crystal, space group, system, functional, remark, result
alpha-germanium telluride, -, "neutral Ge_Te, biaxially strained by -1.5% in the (0001) plane, supercell of 32 atoms, germanium-rich", r²SCAN, doubtful: it includes the strain energy of another functional's geometry, ΔEf 1.2 eV
GeSi5, I-4m2, "(100) surface, 5.8 Å film, hydrogen-capped", WC, -, IP 4.8 eV